compound, symmetry, method, result
CdPaCl6, "R-3, No. 148", r2SCAN+rVV10, electron effective mass in the ab plane 4.9 m_e; c-axis electron effective mass 2.6 m_e
ordered In0.6Ga0.4, "P4/mbm, No. 127", r2SCAN, average In Bader charge 0.16 e; average Ga Bader charge -0.24 e